DFT-HSE06 run on orthorhombic WNi₂ [Immm], +1% biaxial strain in the (001) plane finished: density of states N(E) averaged over approximately E_F ± 0.2 eV = 0.406 states/eV per atom, mean Fermi velocity ⟨v_F⟩ = 6.183 10⁵ m/s, total energy per atom referenced to zero strain = 3.944 meV/atom, mean in-plane stress σ_∥ (positive = tensile) = 5.258 GPa
WC run on tetragonal CaLuZn [I4mm] finished: density of states N(E) averaged over approximately E_F ± 0.2 eV = 0.891 states/eV per atom, mean Fermi velocity ⟨v_F⟩ = 2.954 10⁵ m/s, orientationally averaged unscreened plasma frequency = 3.034 eV, in-plane Drude plasma frequency = 3.133 eV, bare c-axis plasma frequency ω_p,c = 2.827 eV, orientation-averaged ρλ product = 17.72 10⁻¹⁶ Ω m²
DFT-r2SCAN run on trigonal ordered Sn₀.₁₂₅Si₀.₈₇₅ [P3m1] finished: density of states N(E) averaged over approximately E_F ± 0.2 eV = 0.063 states/eV per atom
DFT (LDA) run on orthorhombic CsCd₂ [Imma] finished: density of states N(E) averaged over approximately E_F ± 0.2 eV = 0.722 states/eV per atom
HSEsol run on tetragonal TaRh [P4/mmm], on the lattice of TaPt finished: density of states N(E) averaged over approximately E_F ± 0.2 eV = 0.609 states/eV per atom, mean Fermi velocity ⟨v_F⟩ = 8.550 10⁵ m/s
DFT (LDA) run on rhombohedral Sc₂GeTe [R3m] finished: density of states N(E) averaged over approximately E_F ± 0.2 eV = 0.309 states/eV per atom, mean Fermi velocity ⟨v_F⟩ = 4.197 10⁵ m/s
AM05 run on cubic HfGe [Fm-3m] finished: density of states N(E) averaged over approximately E_F ± 0.2 eV = 0.268 states/eV per atom, mean Fermi velocity ⟨v_F⟩ = 4.902 10⁵ m/s
BLYP run on rhombohedral ordered Ba₀.₅Sr₀.₅F [R-3m], -1.5% biaxial strain in the (0001) plane finished: density of states N(E) averaged over approximately E_F ± 0.2 eV = 0.267 states/eV per atom, mean Fermi velocity ⟨v_F⟩ = 2.709 10⁵ m/s, total energy per atom referenced to zero strain = 2.955 meV/atom, mean in-plane stress σ_∥ (positive = tensile) = -1.060 GPa
PBEsol+SOC run on trigonal TiSnS₂Te₂ [P3m1] finished: density of states N(E) averaged over approximately E_F ± 0.2 eV = 0.301 states/eV per atom
WC run on tetragonal RuRh [I4₁/amd] finished: density of states N(E) averaged over approximately E_F ± 0.2 eV = 1.224 states/eV per atom, mean Fermi velocity ⟨v_F⟩ = 4.961 10⁵ m/s
r²SCAN+D3(BJ)+SOC run on rhombohedral Sc₂GeSe [R-3m], +1.12% shear strain between [0001] and [1-100] finished: density of states N(E) averaged over approximately E_F ± 0.2 eV = 0.165 states/eV per atom, mean Fermi velocity ⟨v_F⟩ = 5.662 10⁵ m/s, total energy per atom referenced to zero strain = 0.543 meV/atom, tangential stress = 0.767 GPa
DFT (LDA) run on cubic TiW [Fd-3m] finished: density of states N(E) averaged over approximately E_F ± 0.2 eV = 1.493 states/eV per atom, mean Fermi velocity ⟨v_F⟩ = 4.230 10⁵ m/s
LDA (VWN) run on 1T-tantalum(IV) selenide [P-3m1] finished: density of states N(E) averaged over approximately E_F ± 0.2 eV = 0.535 states/eV per atom, mean Fermi velocity ⟨v_F⟩ = 5.101 10⁵ m/s
DFT-r2SCAN run on tetragonal Cu₃SbTe₄ [I-42m] finished: density of states N(E) averaged over approximately E_F ± 0.2 eV = 0.295 states/eV per atom
optB88-vdW run on orthorhombic NbZr₃C₂N₂ [Cmmm] finished: density of states N(E) averaged over approximately E_F ± 0.2 eV = 0.328 states/eV per atom
v2-sregTM run on hcp metallic silver, +2% biaxial strain in the (11-20) plane finished: density of states N(E) averaged over approximately E_F ± 0.2 eV = 0.284 states/eV per atom, mean Fermi velocity ⟨v_F⟩ = 13.51 10⁵ m/s